First-principles data

Compound; System; Theory; Remark; O 1s BE shift (initial state only) vs. mean O BE of the defect-free film [eV]; O 1s binding energy shift in the initial-state approximation, relative to the same atom without the defect [eV]
amorphous InGaZnO4 of low density (5.53 g/cm³); "O atom (bonded to 4 In; 3.26 Å from the defect) at an O vacancy (charge 0; the missing O was bonded to 4 In; nearest metals In at 2.0 Å, In at 2.1 Å, In at 2.5 Å, In at 2.5 Å and Ga at 3.5 Å)"; r2SCAN meta-GGA; "not checked against measurements; a learned potential made the glass; with the core hole its sign may differ"; -0.46; -0.41